DFT results

[DD-RSH-CAM] Cs2AgCl7 (space group I4/mmm), +1.6% uniaxial strain along [001]: calculated direct band gap = 2.554 eV
[DD-r2SCANH] Sr2Ca2SbBiO (space group I4mm), -1% uniaxial strain along [001]: calculated direct band gap = 1.877 eV
[DSH] AlB4N5 (space group I-4), +4.5% biaxial strain in the (001) plane: calculated direct band gap = 7.282 eV
[DFT-LDA] B4 MgSe, +2.4% biaxial strain in the (11-20) plane: calculated direct band gap = 2.189 eV; vs experiment: unstrained MgSe (zincblende, F-43m): band gap = 4.0 eV
[HSE06 hybrid DFT] Al3BN2As2 (space group Cm): calculated direct band gap = 0.648 eV
[DFT (PBEsol)] tetragonal scheelite BiVO4, -1% biaxial strain in the (001) plane: calculated direct band gap = 2.153 eV
[HSE06 hybrid DFT] Li3LaBi2 (space group P-3m1): calculated direct band gap = 1.061 eV
[SCAN0] ZrTiGe2O8 (space group Immm), at 5 GPa: calculated direct band gap = 4.333 eV
[rSCAN] KTaF6 (space group R-3m): calculated direct band gap = 6.887 eV
[r2SCAN+D3(BJ)+SOC] double perovskite Sr2AlNbO6, +1.5% uniaxial strain along [111]: calculated direct band gap = 3.417 eV
[ωB97X] ScZrTaO6 (space group P42nm): calculated direct band gap = 10.48 eV
[r2SCAN meta-GGA] Mg3ZnO4 (space group P4/mmm): calculated direct band gap = 4.391 eV